First-principles data

| Crystal | Space group | Functional | DOS at EF [per eV per atom] |
|---|---|---|---|
| rock-salt LaTe | - | r2SCAN+rVV10 | 0.69 |
| hexagonal Ni2P2YZr | P6_3/mmc | r2SCAN | 0.28 |
| rhombohedral BrPb2Sb | R-3m | r2SCAN+rVV10 | 0.002 |
| LaAu4In3 | R-3m | r2SCAN | 0.41 |
| Ba2Rh3AgBi4 | P-4m2 | r2SCAN+rVV10 | 0.63 |
| orthorhombic GaNi5Rh6 | Immm | r2SCAN | 1.02 |
| hexagonal CoIrNb | P6_3/mmc | r2SCAN | 0.54 |
| trigonal CScSeZr | P-3m1 | r2SCAN | 0.24 |